DFT results

fcc Al, substitutional Y impurity | r2SCAN meta-GGA (remark: the same calculation in PBEsol missed its lab check) | Ω_rel: 17.9 Å^3 | strain derivative of the formation energy under tensile biaxial strain in the (111) plane: -122 meV/% | dE_f/dε (uniaxial stress ∥ [100], tensile ε > 0): -35 meV/%
Ru(0001) (clean surface), Cl atom (bonded to Zr, and to Ru of the surface; one of 2 alike) of intact adsorbed ZrCl4, θ = 0.99 nm⁻² | RPBE ΔSCF on r2SCAN+rVV10 geometries (remark: not checked against measurements) | chemical shift of the chlorine 2p3/2 binding energy relative to chlorine bonded to zirconium in ZrCl4 vapour, corrected by adding the work function of the adsorbate-free surface: -2.39 eV
FE KNbO3 (tetragonal, P4mm, (001) orientation) between the Ni-terminated faces of two NiAl(001) electrodes shorted together, 17 cation planes with KO outermost, NiAl (structure type CsCl) strained to the film's in-plane cell, sharp-interface monodomain model, planes indexed across the film from the tail to the head of P | r2SCAN+rVV10 (remark: not checked against measurements) | layer-averaged cation Bader charge (cation layer 13): 0.83 e | layer-averaged cation Bader charge (cation layer 14): 2.86 e | layer-averaged cation Bader charge (cation layer 15): 0.83 e | layer-averaged cation Bader charge (cation layer 16): 2.83 e | layer-averaged cation Bader charge (cation layer 17): 0.78 e
(0001)-oriented graphite, one impact of a neutral 48 eV Ar atom, normal incidence, impact parameters 0.70 and 0.72 Å to two top-layer C atoms, slab at 0 K, depth measured from the topmost host atom, positive inward | r2SCAN molecular dynamics (remark: one trajectory, not a mean) | change in potential energy ΔU at t = 34.9 fs: 28.85 eV | change in potential energy ΔU at t = 70.6 fs: 34.24 eV | change in potential energy ΔU at t = 102.9 fs: 29.37 eV | change in potential energy ΔU at t = 113.1 fs: 25.62 eV | change in potential energy ΔU at t = 122.9 fs: 18.80 eV | change in potential energy ΔU at t = 141.9 fs: 17.17 eV
transition state of the gas-phase reaction Si(CH3)3(NHSi(CH3)3) + SiH(NH2)3 → SiH(CH3)3 + Si(CH3)3(NHSi(NH2)3), singlet path; second reactant: a molecular model of a hydride on nitride; surface modeled: silicon nitride | ωB97X-D3(BJ) | interatomic distance R(Si-N) of the cleaving bond: 2.08 angstrom | Si-N Mayer bond order (breaking bond): 0.55 | interatomic distance R(Si-H) of the cleaving bond: 1.99 angstrom | Si-H Mayer bond order (breaking bond): 0.19 | Si-H distance (forming bond): 1.59 angstrom | Mayer bond order of the developing silicon–hydrogen bond: 0.69
gaseous Mo(CO)5(PH3), name: pentacarbonyl(phosphine)molybdenum | PBE0-D3(BJ)//ωB97X-D3(BJ) (remark: not checked against measurements) | vertical ionization energy: 8.14 eV | adiabatic ionisation energy: 7.87 eV | E(neutral) − E(anion) with both at the neutral equilibrium geometry: 0.37 eV
Ce-doped Pca21 ZrO2, 12.5% of cation sites, with (010)-layered dopants occupying adjacent cation planes in sequence, no external stress, supercell composition Zr28Ce4O64 | HSE06 hybrid DFT (remark: not checked against measurements) | Hill-averaged bulk modulus: 203 GPa | Hill average of the shear modulus, μ_H: 98 GPa
aqueous HP2O7³⁻, singlet, protonated at phosphoryl O; ligand, in any protonation state: pyrophosphate | B3LYP-D4/C-PCM with 12 explicit outer waters | average number of solute–outer water hydrogen bonds with the solute as donor: 0.7 | average hydrogen-bond number ⟨N_HB⟩ (donor: outer waters, acceptor: solute): 12.3
wurtzite GaN in P63mc, H in an interstitial position adjacent to a N-site vacancy, N↑ − N↓ equivalent to 1 μB at q = +1 and 0 μB at q = 0 | DD-r2SCAN (remark: one charge is never the lowest (negative U)) | configuration-coordinate difference ΔQ between the q = +1 and q = 0 equilibrium geometries: 3.31 amu^½ Å | largest single-atom relaxation between charge states +1 and 0: 0.43 angstrom
gaseous LuCl2, name: lutetium dichloride | binary-encounter-Bethe (BEB) theory on Hartree-Fock orbitals with an ωB97M-V threshold (remark: not checked against measurements; Hartree-Fock's electronic state may differ from DFT's) | maximum total electron ionization cross section σ_max: 10.5 Å² | electron energy at which the ionization cross section peaks: 69 eV
unsupported 8-cation-layer (011) slab cleaved from ferroelectric o-HfO2 (Pca21), polarization along c, per 37 Å² cell: 3 H2O on each side, 1 H⁺ removed from the positive side and added to the negative side | r2SCAN+rVV10 (remark: not checked against measurements; some molecules are loosely bound and turn easily; sensitive to the arrangement of H) | vacuum level difference between the polar faces (positive minus negative): -0.09 eV
Cl substituting for one Si atom at a depth of 2.5 Å in Si-terminated tetragonal WSi2(112) | r2SCAN+rVV10 on rescaled rev-vdW-DF2 geometries (remark: the same calculation in rev-vdW-DF2 missed its lab check on pure metals; metastable, as a structure with a displaced host atom lies over 1 eV lower) | substitution energy ΔE_sub (Cl source: HCl gas minus 0.5 H2, Si sink: solid Si): 4.22 eV | solute segregation energy (zero at the corresponding site 4.4 Å deep, negative where this site is more stable): -0.07 eV
amorphous MoO3 with an OH density of 4.1 nm⁻², as a model of native Mo oxide, reaction Si(nPr)(OMe)3 → Si(nPr)(OMe)2* + OMe* (Si(nPr)(OMe)3 = trimethoxy(propyl)silane), in-plane cell area 1.46 nm² | optB88-vdW//r2SCAN+rVV10 (remark: r2SCAN+rVV10 missed its lab check on barriers; from a constrained structure, not a true saddle; one patch of a glass that a learned potential made) | reaction barrier from the adsorbed state: 0.67 eV | transition-state energy relative to the separated reactants: -0.54 eV
gas-phase dissociation SnMeI⁻ → SnI + CH3⁻ | ωB97M-V//ωB97X-D3(BJ) (remark: not checked against measurements) | E_diss at 0 K: 3.64 eV
aqueous half-reaction [MoCl3(OH)2(H2O)]⁻ + H⁺ + e⁻ ⇌ [MoCl3(OH)(H2O)2]⁻ | r2SCAN-D4/SMD//B3LYP-D4 with 12 explicit outer waters (remark: the method's mean absolute error on like measurements is 0.30 V) | E⁰ vs. standard hydrogen electrode: 0.02 V
InGaZnO4 in P2/m, Ir on the Ga site, ordered cations, spin moment of 1 μB in the +1 charge state and 2 μB in the 0 charge state | r2SCAN + one-dimensional multiphonon theory with HSE06 coupling (remark: such values missed their lab check badly, and real capture can be far faster) | direct NMP electron capture cross section, 300 K, charge state +1: 2.6e-15 cm²